At the r2SCAN molecular dynamics level, the recoil ejection of H from the surface of α-quartz SiO<sub>2</sub>(0001) + 7.0 HCl nm⁻² (added to the bare, siloxane-closed surface) (kick along the outward normal to the H atom and not to its ligands, which has 1 H-Cl bond to the surface or its ligands and lies 0.05 Å below the highest atom, 1.44 nm² cell at 0 K) (remark: not checked against measurements; a weaker kick sends it skimming sideways, and might free it in the end) shows a threshold recoil energy E<sub>th</sub> of 5.99 eV and a recoil-threshold to frozen-atom-removal energy ratio of 1.31.
At the r2SCAN molecular dynamics level, the recoil ejection of Br from the surface of rearranged form of bare monoclinic HfO2(001), then modified (O replaced by 2 Br: 0.9 per nm²) (kick along the outward normal to the Br atom, which has 3 Br-Hf bonds to the surface and lies 0.69 Å below the highest atom, 1.06 nm² cell at 0 K) (remark: not checked against measurements) shows a threshold recoil energy E<sub>th</sub> of 6.06 eV and a recoil-threshold to frozen-atom-removal energy ratio of 1.10.
According to r2SCAN molecular dynamics, the recoil ejection of H from the surface of initially bare Mo(110), then modified (added H: 7.2 per nm²) (kick along the outward normal to the H atom, which has 3 H-Mo bonds to the surface and is outermost, 0.84 nm² cell at 0 K) (remark: this method missed its lab check on differences between elements' cohesive energies) has a threshold recoil energy E<sub>th</sub> of 3.23 eV and a recoil-threshold to frozen-atom-removal energy ratio of 1.01.
According to r2SCAN molecular dynamics, the recoil ejection of H from the surface of bare p(2×2) buckled-dimer (100) surface of germanium modified by adding 4.7 HF per square nanometer (H coordinated to 1 Ge of the surface, topmost atom 0.16 Å higher, H kicked straight out along the normal, lateral cell area 1.28 nm², 0 K) (remark: this method missed its lab check on differences between elements' cohesive energies) has a threshold recoil energy E<sub>th</sub> of 3.30 eV and a recoil-threshold to frozen-atom-removal energy ratio of 1.01.
At the r2SCAN molecular dynamics level, the recoil ejection of F from the surface of initially bare Al(100), then modified (added F: 25.1 per nm²) (kick along the outward normal to the F atom, which has 2 F-Al bonds to the surface and is outermost, 1.27 nm² cell at 0 K) (remark: this method missed its lab check on differences between elements' cohesive energies; the fragment may still share charge with the slab where its flight was stopped) shows a threshold recoil energy E<sub>th</sub> of 9.48 eV and a recoil-threshold to frozen-atom-removal energy ratio of 1.20.
At the r2SCAN molecular dynamics level, the recoil ejection of Sb from the surface of GaSb(110) surface without adsorbates (outermost Sb atom with 3 Sb-Ga bonds to the surface, recoil along the outward surface normal, 1.58 nm² cell, 0 K) (remark: not checked against measurements) shows a threshold recoil energy E<sub>th</sub> of 7.71 eV and a recoil-threshold to frozen-atom-removal energy ratio of 1.50.
According to r2SCAN molecular dynamics, the recoil ejection of Cl from the surface of initially bare cubic TaN(100), then modified (added Cl: 2.6 per nm²) (outermost Cl atom with 1 Cl-Ta bond to the surface, recoil along the outward surface normal, 0.77 nm² cell, 0 K) (remark: not checked against measurements; the fragment may still share charge with the slab where its flight was stopped) has a threshold recoil energy E<sub>th</sub> of 4.50 eV and a recoil-threshold to frozen-atom-removal energy ratio of 0.98.